Calculated properties

Crystal & Symmetry & Method & Formation energy [eV per atom] \\
\hline
Fe$_{2}$Ge$_{4}$Sc$_{3}$ & P-1 & r2SCAN meta-GGA & -0.58 \\
Ba$_{4}$LaNb$_{3}$O$_{15}$Ti & P3m1 & r2SCAN meta-GGA & -3.29 \\
K3BaI4 & P63/mmc & r2SCAN+rVV10 & -1.66 \\
Ba$_{6}$PtSb$_{2}$ & P-62m & r2SCAN+rVV10 & -0.89 \\
AgSeTe & R3m & r2SCAN+rVV10 & -0.03 \\
Mg3Ru5P4 & Pm & r2SCAN meta-GGA & -0.64 \\
Pt3TeS8 & R-3m & r2SCAN+rVV10 & -0.26 \\
La3Pt2Ga3 & P-62m & r2SCAN meta-GGA & -0.89 \\
Ba4HfIr3O12 & R-3m & r2SCAN meta-GGA & -2.31 \\
Ba$_{6}$InZn$_{5}$ & Cmmm & r2SCAN meta-GGA & -0.22 \\
C$_{4}$H$_{8}$Cl$_{2}$CuN$_{2}$O$_{4}$ & C2/c & r2SCAN+rVV10 & -0.46 \\
Sc4Rh3Pd & P4/mmm & r2SCAN meta-GGA & -1.03 \\
Ag$_{3}$Cl$_{4}$F & Cc & r2SCAN+rVV10 & -0.72 \\
Y2PtSn & P21/m & r2SCAN meta-GGA & -1.12 \\
Y10In3As3 & P-62m & r2SCAN meta-GGA & -0.89 \\
La6YIn2 & C2/m & r2SCAN meta-GGA & -0.28 \\
Ca$_{2}$Rh$_{3}$Zn & R-3m & r2SCAN meta-GGA & -0.50 \\
Cu$_{6}$MoO$_{8}$ & Pm-3 & r2SCAN+U & -1.01 \\
Fe3(PO4)2(OH)2 & P21/c & r2SCAN+U & -1.98 \\
HNaSe$_{2}$ & P1 & r2SCAN meta-GGA & -0.46 \\
Ni$_{12}$Si$_{6}$Sr & R-3m & r2SCAN meta-GGA & -0.45 \\
Na4LaSc3Se8 & R-3m & r2SCAN meta-GGA & -1.86 \\
NpSn2S4 & Cmmm & r2SCAN+rVV10 & -1.00 \\
B$_{5}$H$_{11}$ & P2$_{1}$/c & r2SCAN+rVV10 & -0.04 \\
Cl$_{9}$Cu$_{2}$FeRb$_{3}$ & P-3m1 & r2SCAN+U & -1.44 \\
BiLa$_{6}$P$_{2}$Se$_{3}$ & C2/m & r2SCAN+rVV10 & -1.98 \\
BaAg4In2 & I4/mcm & r2SCAN meta-GGA & -0.25 \\
CrPd$_{14}$Zr & P4/mmm & r2SCAN meta-GGA & -0.27 \\
CuFe$_{3}$Zr$_{8}$ & C222 & r2SCAN meta-GGA & -0.01 \\
FrCo(SO4)2 & P-1 & r2SCAN+U & -1.63 \\
IrRh$_{5}$Sc$_{2}$ & Pbam & r2SCAN meta-GGA & -0.65 \\
SrGaSnH & P3m1 & r2SCAN meta-GGA & -0.56 \\